DFT results

When Hf2Se (space group P63/mmc, #194) is calculated with r2SCAN+rVV10, the ΔE_f is -0.96 eV per atom.